First-principles data

Al9Ni2Hf4Sc4 in P-6m2, #187 by DFT (r2SCAN) → magnetic moment per atom 0.00 Bohr magnetons per atom
V2BaOF6 in Cc, #9 by DFT (r2SCAN) → E_f -3.47 eV per atom
H8P2O9 in P1, no spin by r²SCAN+rVV10 → E_f -1.52 eV per atom
V3CN in Fddd by DFT (r2SCAN) → E_f -0.87 eV per atom
Rb2AgCuF6 in Fm-3m by DFT (r2SCAN) → saturation magnetization 0.00 T
LiIO4 in I41/a by DFT (r2SCAN) → ρ 4.40 g/cm3, cohesive energy of the solid 3.02 eV per atom
CrPdRbF6 in F-43m, #216 by hybrid DFT (HSE06) → maximum local magnetic moment 2.48 μB, saturation magnetization 0.42 T, energy gain of the FM state over the most stable alternative spin configuration 18 meV per magnetic atom
MnSnO3(OH) in Cc by r²SCAN+rVV10 → ρ 5.79 g/cm3, signed distance to the hull of all other phases (positive above) 43 meV/atom, cohesive energy of the solid 4.75 eV per atom